Computed values

When the gas-phase abstraction pathway from Pt(CH3)2(CO)2 + NH2 to Pt(CH2)(CH3)(CO)2 + NH3 is calculated with ωB97M-V//ωB97X-D3(BJ) (remark: this method missed its lab check on transition metals' reaction enthalpies), the reaction enthalpy at 298 K is -38.3 kJ/mol, the Gibbs energy of reaction at 100 °C and 1 bar is -37.5 kJ/mol, the Gibbs energy of reaction at 200 °C and 1 bar is -37.6 kJ/mol, the Gibbs energy of reaction at 300 °C and 1 bar is -37.8 kJ/mol and the Gibbs energy of reaction at 400 °C and 1 bar is -38.0 kJ/mol.
When the gas-phase reaction TiCl3I + HI → TiCl2I2 + HCl is calculated with ωB97M-V//ωB97X-D3(BJ) (remark: this method missed its lab check on transition metals' reaction enthalpies), the reaction enthalpy at 298 K is 14.6 kJ/mol, the Gibbs energy of reaction at 100 °C and 1 bar is 15.2 kJ/mol, the Gibbs energy of reaction at 200 °C and 1 bar is 15.7 kJ/mol, the Gibbs energy of reaction at 300 °C and 1 bar is 16.2 kJ/mol and the Gibbs energy of reaction at 400 °C and 1 bar is 16.9 kJ/mol.
We ran ωB97M-V//ωB97X-D3(BJ) on the gas-phase reaction Ga(CH3)I2 + HI → GaI3 + CH4 and found that its reaction enthalpy at 298 K is -117.7 kJ/mol, its Gibbs energy of reaction at 100 °C and 1 bar is -106.2 kJ/mol, its Gibbs energy of reaction at 200 °C and 1 bar is -102.8 kJ/mol, its Gibbs energy of reaction at 300 °C and 1 bar is -99.3 kJ/mol and its Gibbs energy of reaction at 400 °C and 1 bar is -95.6 kJ/mol.
When the homogeneous gas reaction in which SiHCl3 and GeH4 swap ligands to yield SiH2Cl2 and GeH3Cl is calculated with PBE0-D3(BJ)//ωB97X-D3(BJ) (remark: not checked against measurements), the reaction enthalpy at 298 K is 28.1 kJ/mol.
We ran PW6B95-D3(BJ)//ωB97X-D3(BJ) on the homogeneous gas reaction in which SiH2Br2 and BH3 swap ligands to yield SiH3Br and BH2Br (remark: not checked against measurements) and found that its reaction enthalpy at 298 K is -3.8 kJ/mol.
When the gas-phase ligand exchange ScCp2Cl + AlCl3 → ScCpCl2 + AlCpCl2 is calculated with r²SCAN-D4//ωB97X-D3(BJ) (remark: not checked against measurements), the reaction enthalpy at 298 K is 49.1 kJ/mol.
When the homogeneous gas reaction in which MoHCl4 and SiH4 swap ligands to yield MoH2Cl3 and SiH3Cl is calculated with PBE0-D3(BJ)//ωB97X-D3(BJ) (remark: not checked against measurements), the reaction enthalpy at 298 K is -35.4 kJ/mol.
We ran PW6B95-D3(BJ)//ωB97X-D3(BJ) on the gas-phase reaction TaBr4I + HI → TaBr3I2 + HBr (remark: the same calculation in ωB97M-V missed its lab check on transition metals' reaction enthalpies) and found that its reaction enthalpy at 298 K is 8.6 kJ/mol.